Computed values

PBEsol gives trigonal ordered AlP0.5Sb0.5 in P3m1, trigonal ((0001)-plane biaxial strain: +3%) (remark: doubtful: the gap is so narrow that the bands may be crossed or inverted) a theoretical smallest direct gap of 0.072 eV.
r2SCAN+D3(BJ) predicts that trigonal Hf3SSe4Te in P3m1, trigonal (-0.5% strain applied along the [11-20] axis) has a density of states within about 0.2 eV of the Fermi level of 0.152 states/eV per atom, an energy relative to the unstrained cell of 0.230 meV/atom and a uniaxial stress, positive in tension of -0.582 GPa.
r2SCAN predicts that MgLa2SiO6 in R-3 has a static dielectric constant of 24.6.
PET-OMat-S (machine-learned potential) gives tetragonal CaSc2Cu3 in P4/mmm, tetragonal a bulk modulus of 65 GPa.
PBEsol+SOC gives cubic ZrCr2Mn in F-43m, cubic a density of states within about 0.2 eV of the Fermi level of 0.735 states/eV per atom.
PBEsol predicts that rhombohedral Sc2IrNi3 in R-3m, rhombohedral has a density of states within about 0.2 eV of the Fermi level of 0.949 states/eV per atom, a shear modulus (Hill average) of 73.53 GPa, a Young's modulus (Hill average) of 194.2 GPa, an elastic constant C11 of 279.7 GPa, an elastic constant C12 of 133.4 GPa and an elastic constant C13 of 121.9 GPa.
PBEsol+DMFT gives MoCu3 in Fm-3m a largest lasting moment of a d shell in the paramagnet of 0.458 μB, a largest instantaneous moment of a d shell of 1.918 μB and a mass enhancement of the quasiparticles of 1.271.
PBEsol gives Ti2IrSi2 in Immm a formation energy of -0.87 eV/atom.
HSE06 predicts that tetragonal SrAgPt2Sn in I-4m2, tetragonal has a theoretical band gap of 0.00 eV.
r2SCAN predicts that monoclinic Pd2Pt2Al in C2/m, monoclinic (constrained to the Ni2Pt2Al lattice) (remark: without LO-TO splitting) has a highest zone-center phonon of 329 cm-1.
PBEsol gives trigonal V2TiSiC4 in P3m1, trigonal (+1.5% strain applied along the [0001] axis) a density of states within about 0.2 eV of the Fermi level of 0.537 states/eV per atom, an energy relative to the unstrained cell of 1.867 meV/atom and a uniaxial stress, positive in tension of 3.503 GPa.
r2SCAN-L gives rhombohedral GaAuBi2 in R3m, rhombohedral (at p = 3 GPa) a volume of 30.6 Å³/atom.
LDA predicts that tetragonal Hf3Te2 in I4/mmm, tetragonal (+1.5% strain applied along the [100] axis) has a theoretical band gap of 0.00 eV.
PBEsol on HSE06 bands with spin–orbit coupling predicts that cubic LiScC in F-43m, cubic (+2% strain applied along the [111] axis) has an electron mobility at 300 K (mean over directions) of 252.3 cm²/(V s), an electron mobility at 300 K (along the stress) of 261.6 cm²/(V s), an electron mobility at 300 K (across the stress, on average) of 247.6 cm²/(V s), a hole mobility at 300 K (mean over directions) of 65.08 cm²/(V s), a hole mobility at 300 K (along the stress) of 27.09 cm²/(V s) and a hole mobility at 300 K (across the stress, on average) of 84.08 cm²/(V s).
PET-OMat-S (machine-learned potential) gives orthorhombic MgHg2Se2Te in Cmc21, orthorhombic a volume of 31.4 Å³/atom.
PBEsol predicts that tetragonal KZn2AlO4 in I-42m, tetragonal has a volume of 12.3 Å³/atom.